chalcopyrite CdSb2Si by r²SCAN+rVV10 -> field gradient Vzz (Cd) 3.69 ×10²¹ V/m², field gradient's asymmetry (Cd) 0.00, field gradient Vzz (Si) 0.19 ×10²¹ V/m², field gradient's asymmetry (Si) 0.00, field gradient Vzz (Sb) -23.6 ×10²¹ V/m², field gradient's asymmetry (Sb) 0.73
hexagonal BaLaZn4 (space group P6/mmm) by r²SCAN (remark: metallic, and in good metals electrons carry most of the heat) -> bulk over shear modulus 4.68, longitudinal sound speed 2.95 km/s, transverse sound speed 1.20 km/s, mean sound speed 1.36 km/s, Debye temperature 138 K, minimum lattice thermal conductivity 0.35 W/(m K)
Ca4Pd3Zn (space group Pmm2) by r²SCAN -> permittivity at 633 nm (ε1) -6.4, permittivity at 633 nm (ε2) 12
tetragonal Ca2NiPt4Sn3 (space group P-4m2) by r²SCAN -> electrons per atom (filled shells, Ni 3d) 8.9, band centre from the Fermi level (filled shells, Ni 3d) -1.13 eV, electrons per atom (filled shells, Pt 5d) 9.1, band centre from the Fermi level (filled shells, Pt 5d) -3.66 eV, electrons per atom (filled shells, Sn 5s) 1.5, band centre from the Fermi level (filled shells, Sn 5s) -8.13 eV
monoclinic BBaSe4Y (space group P21/m) by r²SCAN+rVV10 -> mean Bader charge (Ba) 1.48 e, mean Bader charge (Y) 1.97 e, mean Bader charge (B) 0.83 e, mean Bader charge (Se) -1.07 e
orthorhombic CSc3Se2 (space group Immm) by r²SCAN -> interband ε2 (3 eV) 8.9, interband ε2 (5 eV) 7.2
orthorhombic B4CaHfRu6 (space group Pmmm) by r²SCAN -> energy of formation -0.41 eV per atom
hexagonal GaRuTa (space group P-62m) by r²SCAN -> interband ε2 (3 eV) 24, interband ε2 (5 eV) 14
monoclinic NaSe8V5 (space group Cm) by r²SCAN -> hole mass (at 15° from [10−1]) 3.8 m_e, hole mass (along b) 5.1 m_e, hole mass (at 26° from [101]) 12 m_e
hexagonal CGe3Ta5 (space group P63/mcm) by r²SCAN -> interband ε2 (0.5 eV) 77, interband ε2 (0.75 eV) 49, interband ε2 (1 eV) 42, interband ε2 (1.25 eV) 35, interband ε2 (1.5 eV) 30, interband ε2 (2 eV) 22
orthorhombic MgTaZr2 (space group Pmmm) by r²SCAN -> energy of formation 0.10 eV per atom
monoclinic Ag2CdS3SeSn (space group Cm) by r²SCAN+rVV10 shifted to the HSE06 gap -> computed onset above band gap 0.06 eV, onset of direct absorption at 10 per μm 2.41 eV, direct absorption at 589 nm 7.4 per μm, efficiency of an ideal solar cell 0.5 μm thick by direct absorption 31.0 %
tetragonal F10Mg3Rb4 (space group I4/mmm) by r²SCAN -> electron density of states mass 0.70 m_e, effective density of conduction states at 300 K 1.5e+19 per cm³, distance to the next conduction band 0.89 eV, hole mass 13 m_e, hole density of states mass 12 m_e, effective density of valence states at 300 K 1.1e+21 per cm³
monoclinic Mn6O12Sr (space group C2/m) by r²SCAN+U -> elastic constant (C44) 54.6 GPa, elastic constant (C55) 41.3 GPa, elastic constant (C66) 63.7 GPa, elastic constant (C15) 41.5 GPa, elastic constant (C25) 12.9 GPa, elastic constant (C35) 13.9 GPa
tetragonal AgPt2Ti2 (space group P4/mbm) by r²SCAN -> absorption of a small sphere in water (400 to 700 nm) 15 μm²/μm³, absorption of a small sphere in water (700 to 1350 nm) 5.1 μm²/μm³
tetragonal Ge2IrNiY (space group P4/nmm) by r²SCAN -> plasma frequency 4.14 eV, rms Fermi velocity 5.72 ×10⁵ m/s, resistivity times mean free path 17.0 ×10⁻¹⁶ Ω m², lowest plasma frequency 2.69 eV, highest plasma frequency 4.70 eV, resistivity times mean free path along best axis 13.3 ×10⁻¹⁶ Ω m²
orthorhombic B2CU by r²SCAN -> permittivity at 633 nm (ε1) 4.5, permittivity at 633 nm (ε2) 18
monoclinic BaBiO3 (space group C2/m) by GW (G0W0@HSE06) -> computed least direct gap 2.16 eV, quasiparticle weight at valence top 0.76, quasiparticle weight at conduction bottom 0.78, computed band gap with spin-orbit coupling 1.01 eV, computed least direct gap with spin-orbit coupling 2.11 eV
trigonal Cl9Cu2HgRb3 (space group P-3m1) by r²SCAN+U+rVV10 -> states at Fermi level with spin-orbit coupling 0.14 per eV per atom
La3InSn4 (space group Fmm2) by r²SCAN -> electrons per atom (filled shells, In 5p) 1.9, band centre from the Fermi level (filled shells, In 5p) -2.67 eV, electrons per atom (filled shells, Sn 5s) 1.4, band centre from the Fermi level (filled shells, Sn 5s) -7.30 eV, electrons per atom (filled shells, Sn 5p) 2.6, band centre from the Fermi level (filled shells, Sn 5p) -2.33 eV
monoclinic NO3Zr8 (space group C2/m) by r²SCAN -> plasma frequency 2.87 eV, rms Fermi velocity 4.29 ×10⁵ m/s, resistivity times mean free path 26.8 ×10⁻¹⁶ Ω m², lowest plasma frequency 2.49 eV, highest plasma frequency 3.48 eV, resistivity times mean free path along best axis 19.7 ×10⁻¹⁶ Ω m²
orthorhombic CGeLa3 (space group Pmc21) by r²SCAN -> unscreened plasma energy of free electrons 2.67 eV, least unscreened plasma energy over polarisations 2.27 eV, lowest plasmon 12.53 eV, sunlight absorbed by an opaque piece 54 %, daylight through a 10 nm film 29 %, width of hyperbolic range 0.00 eV
RhPd3Sn4 (space group Pm) by r²SCAN -> elastic constant (C46) -1.8 GPa
monoclinic C7H8S (space group P21/c) by r²SCAN+rVV10 -> gap slope with pressure -178 meV/GPa, computed gap slope with log volume 1.98 eV, computed least direct gap slope with log volume 1.27 eV, hydrostatic bulk modulus 11.1 GPa